- orthorhombic HfZrTi₂O₈ (space group Pmmm): DFT (PBEsol) (remark: doubtful: the cell and its end members may not have kept one structure) energy of mixing from HfTiO4 and ZrTiO4 in the Pmmm structure 0.199 meV/atom